Calculated properties

B4C (space group Cm), interstitial Ag; DD-RSH-CAM (remark: the guest may have taken a host atom's site); shortest Ag–C separation, defect charge -3 2.03 Å
SiH(NMe2)3 adsorbed on bare wurtzite ZnO(10-10), coverage 0.75 per nm², intact; rev-vdW-DF2//r2SCAN+rVV10 (remark: not checked against measurements; partly dissociated, with a bond stretched by over 18%; at best metastable, as a reacted form is lower in r2SCAN+rVV10); adsorption energy (negative if bound) -2.03 eV
Mo$_{2}$C (dimolybdenum carbide) (space group Pbcn, orthorhombic), vacancy-assisted K migration, on the Mo site, paired with a V_Mo, axes a < c < b; DFT (r2SCAN) (remark: not checked against measurements; activation energies built on it missed their lab check); migration energy along [20$\bar{1}$] 4.60 eV; upper bound on the migration barrier for three-dimensional diffusion 4.68 eV; maximum saddle-point energy of the dopant-moving jumps, with the lowest dopant–vacancy pair as zero 3.71 eV
Rh (rhodium) (space group Fm$\bar{3}$m, cubic), randomly distributed substitutional Ru on Rh sites, defect-to-lattice-site ratio 25.0:100, frozen ions, orientationally averaged; PBEsol + Kubo-Greenwood; ρ$_{0}$ 8.2 uOhm cm; residual resistivity per unit defect concentration 0.33 μΩ cm per % of sites